Compound, Space group, Functional, Reflectance at 450 nm [%], Reflectance at 550 nm [%], Reflectance at 633 nm [%], Reflectance at 650 nm [%]
CMgNi2Ru, "P4/mmm, tetragonal", r2SCAN, 45, 58, 60, 61
MgPdAgAl, F-43m, r2SCAN, 40, 46, 86, 89